Simulation summary

CH3N adsorbed on the N termination of epsilon-TaN(10-11) / rev-vdW-DF2 / shortest bond from adsorbate N to surface Ta: 2.02 Å / longest C-H bond length within the adsorbate: 1.11 Å / C-N bond length within the adsorbate: 1.46 Å